Computed values

We ran optB88-vdW//r2SCAN+rVV10 on the reaction Si-H* + BuSH → Si-SBu* + H2 (BuSH = butanethiol) on H-terminated Si(100)-(2×1), one H per surface dimer atom (1.18 nm² periodic slab model) (remark: r2SCAN+rVV10 missed its lab check on barriers) and found that its ΔE‡ (from the adsorbed state) is 1.67 eV and its ETS − E(separated reactants) is 1.16 eV.